Computed values

With HSE, we obtain for monoclinic Ca1 Mn1 O8 Se2 (#12) (in the unit cell of CaMnS2O8) a magnetic moment per atom of 0.42 μ_B/atom.
Calculations on rhombohedral Mg7 S2 Se3 Te2 (#160) with PET-OMAD-S (machine-learned potential) yield a mean atomic volume of 26.9 Å3/atom.